DFT results

r²SCAN on r²SCAN+rVV10 geometries gives a free-standing (112) film of 8 cation layers cut from tetragonal (P42/nmc) ZrO2 (indexed on a 3.6 × 3.6 × 5.2 Å cell, with 3 HCl taken up on each face per 37 Å² cell) (remark: not checked against measurements; it may have no barrier to the lower form; sensitive to the arrangement of H; only metastable) a magnitude of the difference between its faces' vacuum levels of 0.00 eV.